According to DFT-PBEsol, Zr2Ni2Au (P4/mbm, no. 127) has an energy of formation of -0.59 eV/atom.